Calculated properties

## SnGe4SiN8 (space group I-4), neutral Si-on-Ge antisite, 28-atom cell
HSE06 hybrid DFT results
calculated widest gap near the Fermi level: 3.238 eV
calculated gap between filled and empty levels: 3.238 eV

## orthorhombic Si4C (space group Imm2, #44), bismuth substituting for silicon (site 2 of 5), 1 in every 40 substituted
HSE12s results
density of states within about 0.4 eV of the Fermi level: 0.084 states/eV per atom

## Zn3S2Se (space group Pm), Cu substituting for Zn (site 6 of 6), 1 in 12
r2SCAN meta-GGA results
calculated widest gap near the Fermi level: 2.123 eV
calculated gap between filled and empty levels: 0.000 eV

## trigonal RbHgGaF6 (space group P312, #149), neutral fluorine monovacancy, 27-atom supercell
HISS results
calculated widest gap near the Fermi level: 3.330 eV
calculated gap between filled and empty levels: 1.911 eV
net spin moment of the cell: 1 μB
largest spin moment on one atom: 0.325 μB

## tetragonal TiMoAl4 (space group I-4m2, #119), neutral aluminum monovacancy (next to 8 Al and 4 Mo), 48-atom supercell, referenced to the pure elements
r2SCAN+SOC results
remark: doubtful: it includes the strain energy of another functional's geometry
formation energy: 1.50 eV

## monoclinic Y4Al4O11 (space group Pm, #6), neutral aluminum interstitial, 38-atom supercell, referenced to the pure elements
PET-OMat-S (machine-learned potential) results
formation energy: 6.43 eV

## InAl5P3Sb3 (space group P3m1), Pb substituting for In, 1 in 4
HSE06 hybrid DFT results
calculated gap between filled and empty levels: 0.000 eV

## B19′ NiTi(001) slab, 9.3 Å slab
EAM (force field) results
surface energy: 1.71 J/m²

## monoclinic LiBa2AlS4(001) slab (space group P21/m, #11), 15.6 Å slab
HSE06 hybrid DFT results
calculated band gap: 3.44 eV

## orthorhombic Y5Ru2Au (space group Fmmm, #69), nickel substituting for gold, 1 in every 4 substituted
vdW-DF3-opt1 results
density of states within about 0.4 eV of the Fermi level: 0.809 states/eV per atom

## orthorhombic Zr4RuRh3 (space group Amm2, #38)
r2SCAN meta-GGA results
mean distance from Ru to its 11 nearest neighbours: 2.943 Å

## Co5GeSi4 (space group P4/m), (101) surface, 9.7 Å film
r2SCAN+rVV10 results
work function: 4.80 eV

## rhombohedral MgCo4Ga3(11-20) slab (space group R-3m, #166), 10.1 Å slab
DFT-LDA results
work function: 4.79 eV

## monoclinic Pb3SSeTe(010) slab (space group P21/m, #11), 8.7 Å slab
r2SCAN meta-GGA results
electron affinity: 3.45 eV

## Nb2MoCo (space group Fm-3m)
SevenNet-l3i5 (machine-learned potential) results
volume: 15.6 Å³ per atom

## tetragonal PtNi4Cu4(100) slab (space group I4/mmm, #139), 7.6 Å slab
HSE06 hybrid DFT results
remark: doubtful: it includes the strain energy of another functional's geometry
surface energy: 0.79 J/m²

## Bi3Sb2Te2 (space group C2/m), (100) surface, 14.4 Å film
r2SCAN meta-GGA results
work function: 4.00 eV

## tetragonal Sc4AsTe3(100) slab (space group I4/mmm, #139), 5.7 Å slab
DFT (PBEsol) results
surface energy: 0.39 J/m²

## tetragonal TiTa2Ru4Al (space group P4/mmm, #123)
r2SCAN meta-GGA results
formation energy: -0.68 eV per atom

## hexagonal YNiP (space group P63/mmc, #194)
DFT-LDA results
density of states within about 0.4 eV of the Fermi level: 0.490 states/eV per atom

## hexagonal Ba6GaBi2 (space group P-62m, #189)
HSE06 hybrid DFT results
remark: doubtful: it includes the strain energy of another functional's geometry
formation energy: -0.71 eV per atom

## trigonal Ba3YFe2O9 (space group P-3m1, #164)
DFT (PBEsol) results
density of states within about 0.4 eV of the Fermi level: 0.309 states/eV per atom
spin polarisation near the Fermi level: -57.96 %
largest spin moment on one atom: 1.928 μB

## monoclinic Hf2Ta6SiGe3 (space group C2, #5)
r2SCAN meta-GGA results
formation energy: -0.48 eV per atom

## SbSeO (space group C2)
MACE-MPA-0+D3(BJ) (machine-learned potential) results
remark: doubtful: it relaxed to a cell whose proportions differ from the given one's by over 8%; without LO-TO splitting
highest zone-center phonon: 491 cm⁻¹